First-principles data

Lithium substituting for barium in cubic perovskite BaO3Zr (1 out of 7) was studied in LDA, where its a-axis lattice constant equals 4.154 Å and its atomic volume change ΔΩ/Ω_0 equals -0.458 %.
Within PBEsol, indium substituting for magnesium in MgSnAs2 (magnesium tin arsenide) (space group R3m, #160) (25% In doping) is found to have an a-axis lattice constant of 4.333 Å, a c of 20.73 Å, an average bond length at the dopant site (4 nearest neighbors) of 2.644 Å and an atomic volume change ΔΩ/Ω_0 of 1.885 %.
Ga2AlP3 (gallium aluminum phosphide) (space group P3m1, #156) was studied in PBEsol, where its a-axis lattice constant equals 3.854 Å and its c equals 18.87 Å.
Within PBEsol, Fe substituting for Mn (site 1 of 2) in Mn2CoNiP2 (space group P21/m) (12.5% Fe) is found to have an a-axis lattice constant of 5.758 Å, a lattice constant b of 3.418 Å, a c of 6.598 Å, an average bond length at the dopant site (13 nearest neighbors) of 2.591 Å and an atomic volume change ΔΩ/Ω_0 of -0.431 %.
Mercury substituting for zinc (site 1 of 5) in ordered ZnSe0.2Te0.8 (space group R3m, #160) (1 out of 20) was studied in PBEsol, where its a-axis lattice constant equals 4.250 Å, its c equals 51.95 Å, its average bond length at the dopant site (4 nearest neighbors) equals 2.758 Å and its atomic volume change ΔΩ/Ω_0 equals 1.143 %.
Phosphorus substituting for tellurium in CdHgSTe (space group Pmm2, #25) (12.5% P doping) was studied in PBEsol, where its a-axis lattice constant equals 4.344 Å, its lattice constant b equals 4.350 Å, its c equals 6.116 Å, its average bond length at the dopant site (4 nearest neighbors) equals 2.467 Å and its atomic volume change ΔΩ/Ω_0 equals -2.282 %.
Within PBE, platinum substituting for nickel in C15 LaNi2 (1 out of 16) is found to have an a-axis lattice constant of 7.409 Å, an average bond length at the dopant site (6 nearest neighbors) of 2.669 Å and an atomic volume change ΔΩ/Ω_0 of 1.496 %.
Within r2SCAN, BiRuO3 (space group R3c) is found to have an a-axis lattice constant of 5.748 Å, a c of 12.73 Å, a crystal density of 9.796 g/cm3, a mean distance to the closest neighbouring atom of 2.114 Å and a mean bond length at the Bi site for 6-fold coordination of 2.390 Å.